hexafluoroacetylacetone (enol) adsorbed on hydroxylated wurtzite ZnO(10-10), with 3.0 terminal OH, 3.0 bridging OH and 3.0 H2O per nm², associative (non-dissociative) adsorption at 0.75 nm⁻² | r2SCAN+rVV10 (remark: at best metastable, as a reacted form is lower in r2SCAN+rVV10) | net QTAIM charge of the adsorbate -0.04 e | adsorption-induced vacuum level shift -0.11 eV
zinc-blende indium monoarsenide (space group F-43m, cubic), substitutional sulfur impurity at the arsenic site, net charge +1 per defect, number density 1 x 10^20/cm^3, scattering by free charge carriers excluded | r2SCAN + T-matrix and Boltzmann transport (remark: this method missed its lab check on dopants that give free carriers; the host's gap nearly or wholly closes in this functional) | average mass-only phonon-defect scattering rate at 0.5 THz 0.0085 ns⁻¹ | average mass-only phonon-defect scattering rate at 1 THz 0.19 ns⁻¹ | average mass-only phonon-defect scattering rate at 1.5 THz 2.4 ns⁻¹ | average mass-only phonon-defect scattering rate at 2 THz 3.6 ns⁻¹